First-principles data

SCAN gives a zincblende mercury(II) selenide(110) slab (4.3 Å film) (remark: doubtful: it includes the strain energy of another functional's geometry) a surface energy of 0.14 J/m².

SevenNet-0+D3(BJ) (machine-learned potential) gives Ga2SSe (P63mc, no. 186) a formation energy of -0.64 eV per atom.

HSE06@PBE gives Ga4SSe3 (P3m1, no. 156) a calculated widest gap near the Fermi level of 1.728 eV and a calculated gap between filled and empty levels of 1.728 eV.

PET-OMat-S (machine-learned potential) gives a neutral aluminum-on-indium antisite defect (Al_In) in AlInPSb (Pmm2, no. 25) (32-atom cell, from the pure elements) a formation energy of -0.39 eV.

LDA gives a 2D sheet of GaIn3Se4 (P21/m, no. 11) (1 layer) (remark: doubtful) an electron affinity of 4.55 eV.

r2SCAN gives ThAu2Al2 (P4/nmm) a density of states within about 0.4 eV of the Fermi level of 0.395 states/eV per atom.

LDA gives AgGaSSe (I212121, no. 24) a volume of 22.0 Å³ per atom.

PBEsol gives the (11-20) surface of HfSiC2 (R3m) (4.9 Å film) an electron affinity of 3.69 eV.

HSE06@PBE gives a 2D sheet of Mo2STe3 (Cm, no. 8) (3 layers) a calculated band gap of 0.80 eV.

PBE gives W3MoSi8 (Immm) a density of states within about 0.4 eV of the Fermi level of 0.131 states/eV per atom.

HSE06@PBE predicts that the (010) surface of Ga3Al2P5 (Cm) (5.7 Å film) has an electron affinity of 4.86 eV.

PBE gives Fe2PbS3 (Cmcm, no. 63) a formation energy of -0.34 eV per atom.

PBE predicts that a scandium sesquioxide(11-20) slab (R3m, no. 160) (10.2 Å film) (remark: doubtful: it includes the strain energy of another functional's geometry) has a surface energy of 0.70 J/m².

In the lab, SiO2 (quartz, P3121) shows a mean surface energy of 0.78 J/m² (powder). revPBE predicts that an α-quartz silicon(IV) oxide(0001) slab (P3221, no. 154) (7.3 Å film) (remark: doubtful: it includes the strain energy of another functional's geometry) has a surface energy of 2.11 J/m².

PBEsol predicts that the (010) surface of Mg3NiC4 (Immm) (10.8 Å film) has a mean distance to the nearest neighbour of 1.769 Å, a distance between the film's outermost nuclei of 9.650 Å and a shortest distance between two atoms of 1.288 Å.

SevenNet-l3i5 (machine-learned potential) predicts that a neutral missing oxygen atom (V_O) (next to 1 Ge and 2 Ti) in GeO4Ti (Cmmm, no. 65) (24-atom cell, from the pure elements) has a formation energy of 4.32 eV.